Crystal & Space group & Case & Theory & Remark & Result & lab value \\
\hline
(10-17)-oriented Zr₂Nb₄Mn₇ surface & R-3m, #166 & spin-restricted & PBEsol & - & electron work function 4.0 eV & - \\
NiCoSe₄ & P2₁/c, #14 & - & r²SCAN & - & shear modulus 52 GPa; Young's modulus 130 GPa & - \\
ZnAl₂Se₄ (zinc aluminum selenide) & C2/m, #12 & - & r²SCAN & - & crystallographic density Dx 5.03 g/cm³; E_hull (compound itself excluded from the hull) 164 meV/atom; cohesive energy 3.51 eV/atom & ZnAl2Se4 (chalcopyrite type, I-4): density = 4.37 g/cm³ \\
Mg3Mn2N4 & C2/c & - & r²SCAN & - & crystallographic density Dx 4.07 g/cm³; E_hull (compound itself excluded from the hull) 192 meV/atom; cohesive energy 4.06 eV/atom & - \\
CuTa2Se4 & F-43m & - & r2SCAN+rVV10 & - & net magnetization 0.0 Bohr magnetons per atom & - \\
Cu₂As & Fm-3m, #225 & - & r2SCAN+rVV10 & - & net magnetization 0.0 Bohr magnetons per atom & - \\
CoGaSe₃ & Pmn2₁, #31 & spin-restricted & r2SCAN+rVV10 & - & ΔEf -0.5 eV/atom & - \\
RuVO₅ & P2₁/c, #14 & - & r2SCAN+rVV10 & - & computed minimum direct band gap 0.65 eV & - \\
CuSiO & P2221 & - & r²SCAN & - & net magnetization 0.0 Bohr magnetons per atom & - \\
Ca₆Pt₃Ge₅P₁₀ & P-1, #2 & - & r²SCAN & - & crystallographic density Dx 4.91 g/cm³; cohesive energy 4.29 eV/atom & - \\
Pr₄Mn₈GeSi₃C₄ & Pm, #6 & - & r²SCAN & 4f moments left out & max. atomic moment 2.54 Bohr magnetons; magnetisation μ0M 0.00 T; abs(P(EF)) 0.00 %; magnetic energy difference ΔE = E_other − EFM (lowest-energy other order) -92 meV per magnetic atom & - \\
MoH2F8 & P21 & - & r2SCAN+rVV10 & - & incompressibility 16 GPa & - \\
Mn₃RuGaSb₅ & Cmmm, #65 & - & r2SCAN+rVV10 & - & crystallographic density Dx 7.14 g/cm³; E_hull (compound itself excluded from the hull) 199 meV/atom; cohesive energy 3.48 eV/atom; density of states at the Fermi energy 0.47 per eV per atom & - \\
NbGa₃B₂ & P-3m1, #164 & - & r²SCAN & - & net magnetization 0.0 Bohr magnetons per atom & - \\
CuMnOSe & Pmmn, #59 & - & r2SCAN+rVV10 & the magnetic order is undecided & max. atomic moment 3.52 Bohr magnetons; magnetisation μ0M 0.00 T; abs(P(EF)) 0.00 %; magnetic energy difference ΔE = E_other − EFM (lowest-energy other order) -3 meV per magnetic atom & - \\
Sc₈CrCo₁₅ & R-3m, #166 & - & r²SCAN & - & volume 14 Å³/atom & - \\
HoOBr (holmium oxybromide) & Pmmn, #59 & - & HSE06 & 4f levels left out & computed electronic band gap 5.7 eV & - \\
Bi2CrSbS6 & P21/m & - & r2SCAN+rVV10 & - & volume 23 Å³/atom & - \\
BiRhRuO₆ & P2₁/c, #14 & - & r2SCAN+rVV10 & - & ΔEf -1.1 eV/atom & - \\
V3Al & Pm-3n & - & PBEsol & - & volume 13 Å³/atom & - \\
FeNi3Ge3As & Pm & (111) surface & r²SCAN & - & surface energy 1.3 J/m^2 & - \\
Mg₁₁Mn₇Fe₂GaRhSnGe₇O₄₀ & R3m, #160 & - & r2SCAN+U & the magnetic order is undecided & max. atomic moment 4.20 Bohr magnetons; magnetisation μ0M 0.23 T; magnetic energy difference ΔE = E_other − EFM (lowest-energy other order) -138.3 meV per magnetic atom & - \\
BaFe₃AsO₇ & R-3m, #166 & - & r2SCAN+U & - & crystallographic density Dx 3.94 g/cm³; E_hull (compound itself excluded from the hull) 122 meV/atom & - \\
CsAgF₃ & I4/mcm, #140 & - & r²SCAN & - & crystallographic density Dx 5.53 g/cm³; E_hull (compound itself excluded from the hull) -40 meV/atom; cohesive energy 3.32 eV/atom & - \\